DFT results

According to r²SCAN, ordered Cu2Sb0.25As0.75 (Amm2, no. 38) has a V/N of 14.6 Å³ per atom.